Simulation summary

Ca2 Sr1 Te3 in P-3m1, #164
functional: GAM
hole effective mass (harmonic mean over directions): 0.346 m0

Au3 Co1 Ni2 Sn6 in C2/m, #12
functional: GGA-PBEsol
E$_{form}$: -0.25 eV atom⁻¹

Co1 La2 Si1(11-20) in R3m, #160, thickness t = 8.1 Å
functional: DFT-LDA
remark: doubtful: it includes the strain energy of another functional's geometry
γ$_{surf}$: 1.09 J m-2

D022 VAl$_{3}$, point defect $\mathrm{W_{Al}}$ (site 2 of 2), with 16.7% tungsten
functional: GGA-PBEsol
DOS within ~0.4 eV of E$_{F}$: 0.677 states/eV per atom

Sb10Se3 in R-3m, S substituting for Se (6-fold site), 1 in 12
functional: rVV10
DOS within ~0.4 eV of E$_{F}$: 0.172 states/eV per atom

Mo3 S6 Ta1 Te2 in Cm, #8
functional: r²SCAN
theoretical bandgap energy: 0.00 eV

BaMgGa3 in I-4m2, (100) surface, 11.3 Å film
functional: HISS
work function: 3.57 eV

Ca1 F6 Tc1(110) in Fm-3m, #225, thickness t = 8.8 Å
functional: r²SCAN
DOS within ~0.2 eV of E$_{F}$: 1.650 states/eV per atom

La6 P2 Se3 Sn1 in P-1, #2
functional: rMS-RPBEl
DOS within ~0.4 eV of E$_{F}$: 0.369 states/eV per atom

Ba1 Ga4 Zn3 in P4/mmm, #123, point defect $\mathrm{Pb_{Ga}}$, on 1 of 16 sublattice sites
functional: r2SCAN+SOC
DOS within ~0.4 eV of E$_{F}$: 0.336 states/eV per atom

As1 Bi1 Sb2 Sn2 Zn2 in P1, #1
functional: PET-OMAD-S (machine-learned potential)
transverse acoustic velocity v$_{T}$ in polycrystalline form: 1.787 km s⁻¹
Debye temperature from elastic constants: 191.6 K

HfSeTe in P21/m, sheet, 2 layers
functional: HSEsol
remark: doubtful: this k-mesh is coarse for a metal
CBM depth below vacuum: 4.88 eV

Br1 Cl1 Th1 in P2$_{1}$/m, #11, point defect $\mathrm{I_{Br}}$, on 1 of 8 sublattice sites
functional: rVV10
DOS within ~0.4 eV of E$_{F}$: 0.509 states/eV per atom

USeO5 in P21/m
functional: HSE06+D3(BJ)
theoretical minimum direct band gap: 4.130 eV
hole effective mass (harmonic mean over directions): 2.758 m0

Pd12 Sn3 Ta1 in P4/mmm, #123, point defect $\mathrm{Ga_{Sn}}$ (site 2 of 2), on 1 of 6 sublattice sites
functional: GGA-PBEsol
substitutional energy: -0.07 eV

Mo1 Zn3(0001) in P6$_{3}$/mmc, #194, thickness t = 11.1 Å
functional: GGA-PBEsol
γ$_{surf}$: 1.88 J m-2

Bi2 Hg1 Sn1 in Fm-3m, #225, point defect $\mathrm{Ga_{Sn}}$, on 1 of 8 sublattice sites
functional: optPBE-vdW
remark: doubtful: it includes the strain energy of another functional's geometry
substitutional energy: 0.08 eV

Cs2 F6 Ti1 in Fm-3m, #225, point defect $\mathrm{Sb_{Ti}}$, on 1 of 4 sublattice sites
functional: GGA-PBEsol
substitutional energy: 6.80 eV

Ag3 Ga3 Mg1 in R-3m, #166
functional: r2SCAN+SOC
remark: doubtful: it includes the strain energy of another functional's geometry
E$_{form}$: 0.01 eV atom⁻¹

LaY3Hf3ZrO14 in R-3m
functional: GGA-PBEsol
volume: 13.1 Å³/atom

CuMoO4-III in P-1, (010) surface, 4.8 Å film
functional: r²SCAN
remark: not the ground state; doubtful: two programs disagree under PBEsol
max. atomic spin moment m$_{s}$: 0.684 μ_B

Ca5 La1 N4(010) in C2/m, #12, thickness t = 3.6 Å
functional: r²SCAN
DOS within ~0.2 eV of E$_{F}$: 0.239 states/eV per atom

S10 Sn4 Zr1 in C2/m, #12, ultrathin sheet, 1-layer
functional: DFT-LDA
hole effective mass (harmonic mean over directions): 0.334 m0

Y3AlO6 in R-3, neutral Y vacancy, 40-atom cell
functional: r²SCAN
mean outward displacement of first-shell atoms from the defect site: 0.195 Å
maximum change in position of a host atom: 0.345 Å